GeSSe₅Sn₂, In_Sn defect (next to 2 S and 4 Se) in a sheet, 7.14% In
functional: r2SCAN+rVV10
remark: doubtful
total spin moment ms of the cell: 1 μB

ordered WS₀.₂₅Se₁.₇₅ (P3m1, no. 156), neutral V_W defect (site 1 of 4), 36-atom cell
functional: PBE+D3(BJ)
remark: doubtful
total spin moment ms of the cell: 0.374 μB
largest local spin magnetic moment μ_spin: 0.045 μB